Ca2SiO4 (P21/m) | TASK (remark: doubtful) | orientationally averaged effective hole mass (harmonic average): 3.019 mₑ
ordered Mg0.25Hg0.125Zn0.625Se (#156) | PBEsol+D3(BJ) | orientationally averaged effective hole mass (harmonic average): 0.327 mₑ
LiTiPtTl intermetallic (#216) | LMBJ | orientationally averaged effective hole mass (harmonic average): 0.947 mₑ
lithium scandium telluride LiScTe2 (#166) | r²SCAN | orientationally averaged effective hole mass (harmonic average): 0.310 mₑ
Ba2SiGeSe6 (C2) | HISS | orientationally averaged effective hole mass (harmonic average): 0.938 mₑ | Voigt–Reuss–Hill shear modulus: 9.58 GPa | Young's modulus E in the Hill approximation: 25.63 GPa | Γ-point frequency of the computational cell's topmost phonon branch: 483.9 cm-1 | isotropic Poisson ratio (VRH): 0.338 | longitudinal wave speed c_L in a polycrystal: 2.862 km/s
thallium indium ruthenium hydride TlInRuH6 (#149) | HSE06 (remark: doubtful) | orientationally averaged effective hole mass (harmonic average): 2.318 mₑ
scandium tungsten nitride ScWN3 (#11) | LDA (remark: doubtful) | orientationally averaged effective hole mass (harmonic average): 0.591 mₑ
beryllium magnesium selenide BeMgSe2 (#115) | r²SCAN | orientationally averaged effective hole mass (harmonic average): 0.499 mₑ